Simulation summary

At the HISS level, a C vacancy near the SiO₂/4H-SiC(112̄0) interface (in 4H-SiC, 6.9 Å from interface 1, site coordinated by 4 Si) (remark: one site in one model; a metastable level in HSE06; the same calculation in HSE06 missed its lab check) shows a (0/-1) charge transition level above the VBM of 4H-SiC of 3.22 eV and a (-1/-2) charge transition level above the VBM of 4H-SiC of 3.04 eV.